Calculated properties

* TiSi [Pnma], W on Si's site, rich limits set by the pure elements or spontaneous vacancies, ignoring other compounds: RPBE on r2SCAN geometries (remark: not checked against measurements) solution energy (Ti-rich, W from bulk W) 1.62 eV, solution energy (Si-rich, W from bulk W) 3.10 eV
* single Hf atom on freestanding 1H-MoTe2 monolayer with one Te vacancy in the top Te layer, adsorbed from above, 62-atom sheet supercell: r2SCAN+rVV10 highest filled level relative to the vacuum (on the atom's side) -4.76 eV, lowest empty level relative to the vacuum (on the atom's side) -3.74 eV
* cubic Al [Fm-3m], sulfur in an interstitial position (S(i)), H2S and H2 partial pressures of 1 bar each, compound formation neglected: RPBE on rescaled r2SCAN geometries (remark: not checked against measurements) log10 of the solubility in S atoms per host atom (100 °C) -30.9, log10 of the solubility in S atoms per host atom (400 °C) -18.2, log10 of the solubility in S atoms per host atom (800 °C) -12.2
* α-cristobalite SiO2(101) surface with 4.9 single silanols/nm², etch step (*O)SiF3 + HF(g) + H2O(g) → *OH + H2O(g) + SiF4(g) (HF breaking the last Si-O back bond, with H2O as the proton's relay), 1.63 nm² surface cell: r2SCAN+rVV10 (remark: the saddle covers only a later part of the step; the saddle covers only part of the step; so low a frequency is only rough) lower bound on the transition state's imaginary frequency 57 cm-1
* reaction Sc(Me-amd)Cp2* → Sc(Me-amd)(Cp)* + (Cp)* on Sc/Si-terminated ScSi(010) (axes c < a < b), Me-amd: N,N'-dimethylacetamidinate: rev-vdW-DF2 Sc-C distance in the transition state (breaking bond) 3.10 Å, magnitude of the transition state's imaginary frequency (rigid slab) 33 cm-1, net Bader charge on the adsorbate in the transition state -1.22 e, zero-point correction to the forward barrier -0.04 eV
* a-In-Zn-O (cation ratio In:Zn = 1:2), In atom (bonded to 5 O at 2.10 to 2.24 Å), non-defective cell, melt-quench realization 6: HSE06 on r2SCAN geometries (remark: such values missed their lab check, which had only other elements; a learned potential made the glass) quadrupole coupling C_Q of ¹¹⁵In 166 MHz
* freestanding (001)-oriented ZrO2 thin film 8 cation layers thick, cut from the ferroelectric orthorhombic Pca2_1 phase, c as the polar axis, 1×2 slab, 1 O²⁻ removed from the negative side and placed on the positive side in each 53 Å² cell: r2SCAN+rVV10 (remark: not checked against measurements; rough, as the bare film leaves this phase) energy change from the bare film (per pair of charges put on the faces, negative if favorable) 2.820 eV
* pristine α-Al2O3(0001), Cl atom (in Cl2Si; bonded to Si, and to Al of the surface; Cl-Si 2.17 Å, Cl-surface Al 2.39 Å) of the adsorbed product of the step SiCl3* → SiCl2* + Cl* (earlier: Si2Cl6 dissociates at its bond to SiCl3; SiCl3 = trichlorosilyl), areal coverage of 0.73 per square nanometer: r2SCAN+rVV10 (remark: the product may have lower forms) height above the adsorbate-free surface's top heavy atom 2.4 Å
* gas-phase dissociative ionization e⁻ + NbF5(NHMe2) → NbF4(NHMe2)⁺ + F + 2 e⁻: r2SCAN-D4//ωB97X-D3(BJ) (remark: not checked against measurements) thermochemical threshold energy at 0 K 12.37 eV
* migration of the complex of substitutional W and a vacancy on Ni sites along the Σ3 (111) symmetric tilt grain boundary about [1-10] in CsCl-structured NiAl: r2SCAN (remark: not checked against measurements) segregation energy from the same defect in bulk NiAl (negative if bound) -0.60 eV
* gaseous ScEt2(OH), name: diethyl(hydroxo)scandium: PBE0-D3(BJ)//ωB97X-D3(BJ) (remark: not checked against measurements) vertical ionization energy 7.74 eV, adiabatic ionization energy 7.15 eV, adiabatic electron affinity (the anion is rearranged) 0.39 eV, anion vertical detachment energy (the anion is rearranged) 0.78 eV
* otherwise H-covered 4H-SiC(11-20), reaction SiH3CH3(g) → SiH2CH3* + H* (dissociative adsorption; SiH2CH3 goes to the C atom and H to the Si atom) at two bonded surface atoms (bare Si and bare C), 1.07 nm² cell: transition-state theory on HSE06-D3(BJ)//r2SCAN+rVV10 with a ωB97M-V cluster correction (remark: r2SCAN+rVV10 missed its lab check on barriers) log10 of the rate of crossing the barrier in s⁻¹ (from the gas at 1 Torr, per free site, 1100 °C) 2.7, log10 of the rate of crossing the barrier in s⁻¹ (from the gas at 1 Torr, per free site, 1350 °C) 2.6, log10 of the rate of crossing the barrier in s⁻¹ (from the gas at 1 Torr, per free site, 1600 °C) 2.6, log10 of the rate constant of crossing the barrier in s⁻¹ (from the adsorbed state, 1100 °C) 10.6, log10 of the rate constant of crossing the barrier in s⁻¹ (from the adsorbed state, 1350 °C) 10.7, log10 of the rate constant of crossing the barrier in s⁻¹ (from the adsorbed state, 1600 °C) 10.8